Simulation summary

- non-crystalline SiO2 with 4.1 surface OH groups per square nanometer, reaction O-H* + Ru(EtCp)2 → O-Ru(EtCp)* + EtCpH (Ru(EtCp)2 = bis(ethylcyclopentadienyl)ruthenium) at a full inhibitor layer of methanesulfonic acid (bound by MeSO3H + OH* → CH3SO3* + H2O; 3.4 per nm²), less one molecule per cell,, lateral cell area 1.45 nm², under 10 Pa of gas: transition-state theory on rev-vdW-DF2//r2SCAN+rVV10 (remark: not checked against measurements; from a constrained structure, not a true saddle; one patch of a glass that a learned potential made; the slab has a lower form; with estimated vibrations) lg(r_net / s⁻¹) per site, competing pathways excluded, T = 150 °C -29.2, lg(r_net / s⁻¹) per site, competing pathways excluded, T = 250 °C -24.3, lg(r_net / s⁻¹) per site, competing pathways excluded, T = 350 °C -20.9